DFT results

Ba2PoTe [No. 123]
functional: PBEsol0
energy of mixing from BaPo and BaTe in the Fm-3m structure: 3.711 meV/atom